[PBEsol] yttrium, (0001) thin film, thickness: approx. 11 Å: WF = 3.32 eV
[PBE] HfZr2N3 (I4/mmm), (110) surface, 4.6 Å film: γ_surf = 1.43 J/m2
[PBEsol] CrB-type BaPb (#63): ΔE_f = -0.64 eV/atom; vs experimental value: formation enthalpy = -150 kJ/mol
[r²SCAN] Co2PdNi4 (#12): electronic density of states near the Fermi level (within about 0.4 eV) = 1.134 states/eV per atom, spin polarization ratio near the Fermi energy = -73.59 %, maximum site-projected spin moment = 2.006 μB
[PBE] HfSeTe (#156), neutral V_Te center, 27-atom cell, chemical potentials of the pure elements (remark: doubtful: it includes the strain energy of another functional's geometry): E_f = 2.58 eV
[r²SCAN+SOC] Ge (P63/mmc), (0001) surface, 12.4 Å film: WF = 4.13 eV; vs experimental value: Ge (Fd-3m): work function = 4.8 eV (in vacuum)
[PBE+D3(BJ)] TaMoS2Se2 (#187): electronic density of states near the Fermi level (within about 0.4 eV) = 0.365 states/eV per atom
[r²SCAN] wolframite-type ScNbO4 (P2/c): smallest interatomic separation = 1.882 Å
[PBEsol] TaVC2 (#166), Zr_Ta center, substitution level 1/7: electronic density of states near the Fermi level (within about 0.4 eV) = 0.417 states/eV per atom
[rSCAN] lithium scandate (#92), (001) face, film 9.9 angstroms in thickness (remark: doubtful: it includes the strain energy of another functional's geometry): γ_surf = 1.35 J/m2
[WC] silver gallium oxide (#156): ΔE_f = -0.95 eV/atom
[r²SCAN] β-silicon nitride, (0001) face, film 5.8 angstroms in thickness: ionization potential (IP) = 6.43 eV
[PBE] Ag3In2BiO6 (#12): v_L (polycrystal) = 4.344 km/s, aggregate shear-wave velocity V_S = 1.941 km/s, Debye temperature derived from elastic moduli = 256.4 K
[LDA] tin (#194), (0001) face, 3.8 Å thick hydrogen-passivated film: electron affinity (EA) = 4.22 eV
[HSE03] In2GaPAs2 (#44), neutral In_Ga center, 30-atom supercell: calculated maximum gap around the Fermi energy = 0.828 eV, calculated occupied-unoccupied gap = 0.828 eV
[HSE06@PBE] HgZnF4, (100) thin film, ~10 Å slab cut parallel to the {110} planes of the tetragonal parent structure: electron affinity (EA) = 5.80 eV
[MS2] FePd3Cu3Al (#115), Ga_Cu center (next to 4 Al, 4 Cu and 4 Pd), 16.7% Ga-doped: electronic density of states near the Fermi level (within about 0.4 eV) = 0.482 states/eV per atom, spin polarization ratio near the Fermi energy = -38.23 %, total spin magnetic moment of the cell = 6.747 μB, maximum site-projected spin moment = 3.175 μB
[r²SCAN+rVV10] Mg4ZnO5 (#12), (100) face, film 4.3 angstroms in thickness: calculated smallest valence-to-conduction band gap at the same k-point = 0.930 eV
[r²SCAN] Ag3Cu4Al3 (#156), Pt_Cu center (site 3 of 4), 25% Pt-doped: unit-cell edge length a = 2.815 Å, c = 21.44 Å, average distance from the impurity site to the 12 nearest atoms = 2.793 Å, ΔV_atom/V_atom = 2.130 %
[PBE] CuGaAsCl (#9), (010) face, film 3.9 angstroms in thickness: ionization potential (IP) = 5.66 eV
[PBEsol] B1 indium phosphide, (001) face, film 13.6 angstroms in thickness: γ_surf = 0.51 J/m2; vs experimental value: InP (F-43m): surface energy = 0.86 J/m² (single crystal, (110) face, indentation bend fracture)
[LDA] TaWO4 (#65), (100) face, film 10.5 angstroms in thickness (remark: doubtful): electronic density of states near the Fermi level (within about 0.2 eV) = 0.457 states/eV per atom
[r²SCAN] As4Se5S, sheet: electron affinity (EA) = 3.70 eV
[LDA] gallium(II) sulfide, As_S center in a sheet, +1.2% in-plane biaxial strain, 25% As doping (remark: doubtful): WF = 5.47 eV
[PBE] CdI2-type platinum diselenide, nanosheet, thickness of 3 layers (remark: doubtful): WF = 4.66 eV
[PBEsol] Ga4AlSb5 (Cm), Se substituting for Sb (site 3 of 5), 1 in 15 (remark: doubtful): substitution energy E_sub = -0.12 eV
[LDA] Si6C5Ge (#1), neutral V_C center (site 1 of 5), 24-atom cell, chemical potentials of the pure elements (remark: doubtful: it includes the strain energy of another functional's geometry): E_f = 1.25 eV
[PBEsol] Ga6Te3Se2S, sheet: mean 2D Young's modulus = 64.52 N/m
[PBE] disilicon dinitride oxide (#36), C_N center, substitution level 1/12: calculated maximum gap around the Fermi energy = 3.486 eV, calculated occupied-unoccupied gap = 1.252 eV
[HSE06] FeTa2O6 (P42/mnm), (100) surface, 4.8 Å film: magnetic moment per atom = 0.44 μ_B/atom
[r²SCAN] hexagonal cadmium selenide: unit-cell edge length a = 4.343 Å, c = 7.084 Å; vs experimental value: a = 6.05 Å
[MACE-MPA-0 (machine-learned potential)] double perovskite Ba2ScNbO6 (Fm-3m), La substituting for Ba, 1 in 6: substitution energy E_sub = -1.10 eV